crystal & space group & case & theory & remark & result \\
\hline
GeSc$_{2}$Se$_{2}$Te$_{2}$ & Pmm2 & biaxial ε$_{∥}$ = +1.5%, (010) plane & SevenNet-0 (machine-learned potential) & - & strain energy per atom 3.104 meV per atom; average in-plane stress (tensile positive) 1.169 GPa \\
zinc-blende aluminum antimonide & - & biaxial ε$_{∥}$ = +4.5%, (111) plane & RPBE & - & strain energy per atom 37.69 meV per atom; average in-plane stress (tensile positive) 4.015 GPa \\
PbSnBa$_{2}$O$_{6}$ & Fm-3m & biaxial ε$_{∥}$ = -0.8%, (110) plane & GGA-PBEsol & - & strain energy per atom 1.716 meV per atom; average in-plane stress (tensile positive) -2.209 GPa \\
Ni$_{2}$Zr$_{3}$CoSi$_{3}$ & P3m1 & biaxial ε$_{∥}$ = -1%, (0001) plane & PET-MAD-S 1.6 (machine-learned potential) & - & strain energy per atom 1.767 meV per atom; average in-plane stress (tensile positive) -1.627 GPa \\
orthorhombic magnesium silicon nitride & Pna2$_{1}$ & under uniaxial strain of +2.4% in the [010] direction & PET-OMat-S (machine-learned potential) & - & strain energy per atom 3.945 meV per atom; uniaxial stress (tension positive) 4.844 GPa \\
Sc2GaN3 & C2/m & -3% uniaxial strain along [100] & PET-MAD-S 1.6 (machine-learned potential) & - & strain energy per atom 12.09 meV per atom; uniaxial stress (tension positive) -12.21 GPa \\
MgBe$_{3}$O$_{4}$ & I-42m & -1.5% biaxial strain parallel to (100), zero out-of-plane strain & MACE-MPA-0 (machine-learned potential) & - & strain energy per atom 4.423 meV per atom; average in-plane stress (tensile positive) -5.916 GPa \\
BiSbSeTe$_{2}$ & R3m & +2.4% [0001] uniaxial strain, lateral dimensions fixed & LDA & - & strain energy per atom 2.323 meV per atom; uniaxial stress (tension positive) 0.940 GPa \\
SnZrSrBaO$_{6}$ & F-43m & biaxial ε$_{∥}$ = -1.2%, (001) plane & rigid-ion Morse (force field) & - & strain energy per atom 4.769 meV per atom; average in-plane stress (tensile positive) -4.619 GPa \\
PbB$_{2}$GeO$_{6}$ & R-3 & biaxial ε$_{∥}$ = +1.5%, (0001) plane & GGA-PBEsol & - & strain energy per atom 3.918 meV per atom; average in-plane stress (tensile positive) 4.014 GPa \\
Ag5CuSn2 & Pmm2 & +3% biaxial strain in the (001) plane & GGA-PBEsol & doubtful & strain energy per atom 12.34 meV per atom \\
Mg3Al2N4 & C2/c & -2.25% biaxial strain in the (010) plane & PET-MAD-S 1.6 (machine-learned potential) & - & strain energy per atom 5.535 meV per atom; average in-plane stress (tensile positive) -3.580 GPa \\
gamma-copper(I) bromide & F-43m & under uniaxial strain of -1% in the [111] direction & GGA-PBEsol & - & strain energy per atom 0.433 meV per atom \\
NaNbN2 & R-3m & +2% biaxial strain in the (0001) plane & PET-MAD-S 1.6 (machine-learned potential) & - & strain energy per atom 13.12 meV per atom; average in-plane stress (tensile positive) 8.681 GPa \\
Al$_{5}$GaN$_{3}$P$_{3}$ & Cm & biaxial ε$_{∥}$ = +1%, (001) plane & MACE-MPA-0 (machine-learned potential) & - & strain energy per atom 1.396 meV per atom; average in-plane stress (tensile positive) 1.478 GPa \\
GeBiSbTe₄ & - & nanosheet, under an in-plane biaxial strain of +0.5% & GGA-PBEsol & - & strain energy per atom 0.330 meV per atom; average in-plane stress (tensile positive) 0.540 N/m \\
CoBa$_{2}$HgO$_{4}$ & P4/mmm & under uniaxial strain of +0.75% in the [100] direction & PET-OMat-S (machine-learned potential) & - & strain energy per atom 0.245 meV per atom; uniaxial stress (tension positive) 0.566 GPa \\
Zn$_{8}$Se$_{7}$Te & R3m & under uniaxial strain of -1.5% in the [0001] direction & PET-OMat-S (machine-learned potential) & - & strain energy per atom 1.506 meV per atom; uniaxial stress (tension positive) -1.329 GPa \\
GeSiO$_{4}$ & Cmmm & +1.5% shear, axes [001] and [010] & LDA & - & strain energy per atom 0.991 meV per atom; shear stress 2.527 GPa \\
tungsten sulfoselenide (WSeS) & Cm & biaxial ε$_{∥}$ = -2%, (001) plane & GFN1-xTB (tight binding) & - & strain energy per atom 10.31 meV per atom; average in-plane stress (tensile positive) -4.792 GPa \\
SnHfS$_{2}$Se$_{2}$ & P3m1 & biaxial ε$_{∥}$ = +3%, (0001) plane & PET-OMat-S+D3(BJ) (machine-learned potential) & - & strain energy per atom 18.24 meV per atom; average in-plane stress (tensile positive) 3.886 GPa \\
hafnium diselenide (HfSe$_{2}$) & - & sheet, in-plane uniaxial ε = +2.4%, ⊥ shortest lattice translation, other dimensions kept constant & LDA & - & strain energy per atom 4.956 meV per atom; 2D uniaxial stress σ (positive in tension) 1.725 N/m \\
W$_{2}$Nb$_{2}$S$_{7}$Se & Pm & under uniaxial strain of -1.2% in the [100] direction & PBE+D3(BJ) & - & strain energy per atom 1.579 meV per atom; uniaxial stress (tension positive) -2.232 GPa \\
hexagonal boron nitride & - & under uniaxial strain of +2% in the [0001] direction & rev-vdW-DF2 & - & strain energy per atom 0.207 meV per atom; uniaxial stress (tension positive) 0.637 GPa \\
Sn$_{2}$SiGe$_{3}$ & P3m1 & +1.5% biaxial strain parallel to (0001), zero out-of-plane strain & GFN1-xTB (tight binding) & - & strain energy per atom 5.008 meV per atom; average in-plane stress (tensile positive) 1.881 GPa \\
3C-silicon carbide & F-43m & +3% shear, axes [001] and [110] & LDA & - & strain energy per atom 7.174 meV per atom; shear stress 7.564 GPa \\
WTiZrSi$_{6}$ & P2 & +1.5% biaxial strain parallel to (001), zero out-of-plane strain & PET-OMAD-S (machine-learned potential) & - & strain energy per atom 7.680 meV per atom; average in-plane stress (tensile positive) 5.549 GPa \\
Ge$_{7}$Si$_{3}$ & R3m & under uniaxial strain of +1.5% in the [0001] direction & Tersoff (force field) & - & strain energy per atom 2.459 meV per atom; uniaxial stress (tension positive) 2.371 GPa \\
Ga$_{3}$In$_{2}$P$_{4}$As & Imm2 & biaxial ε$_{∥}$ = -1.6%, (010) plane & PET-OMat-S+D3(BJ) (machine-learned potential) & - & strain energy per atom 5.200 meV per atom; average in-plane stress (tensile positive) -2.333 GPa \\
WHfCSi & R3m & under uniaxial strain of +1% in the [1-100] direction & MACE-MPA-0 (machine-learned potential) & - & strain energy per atom 0.879 meV per atom; uniaxial stress (tension positive) 1.993 GPa \\
Bi$_{3}$LaO$_{8}$ & Cm & biaxial ε$_{∥}$ = +1.5%, (100) plane & MACE-MPA-0 (machine-learned potential) & - & strain energy per atom 3.825 meV per atom; average in-plane stress (tensile positive) 2.518 GPa \\
Sn$_{2}$GeSi & P-4m2 & biaxial ε$_{∥}$ = -1%, (001) plane & GGA-PBEsol & - & strain energy per atom 1.687 meV per atom; average in-plane stress (tensile positive) -0.974 GPa \\